First-principles data

Q: What does HSE06 hybrid DFT give for Mg2Cd3S4Se (R3m, #160) (-1.5% biaxial strain in the (10-10) plane)?
A: The calculated electronic band gap is 2.11 eV.

Q: What does WC give for ZnPd2Cu (Fm-3m, #225) (+0.8% biaxial strain in the (110) plane)?
A: The calculated electronic band gap is 0.00 eV.

Q: What does HSE12s give for VMoC2 (R3m, #160)?
A: The calculated electronic band gap is 0.00 eV.

Q: What does DFT-LDA give for SrZnCdGeSi (C2, #5)?
A: The calculated electronic band gap is 0.00 eV.